Simulation summary

We ran revPBE on Ag3In3Bi2 in Pm (+2% biaxial strain in the (001) plane, other dimensions held) and found that its density of states within about 0.2 eV of the Fermi energy is 0.396 states/eV per atom.